Calculated properties

With r2SCAN+rVV10, we obtain for scandium-doped tetragonal HfO$_2$ (space group P42/nmc) with Sc on 6.25% of its cation sites and compensating vacancies on 1.56% of its O sites (clamped to the polar phase's (111) plane at 0% biaxial strain, in its own lowest orientation, one quasi-random Hf30Sc2O63 cell) (remark: the tetragonal cell is distorted, and is tetragonal only on average) a mean bond length of scandium atoms of 2.131 angstrom.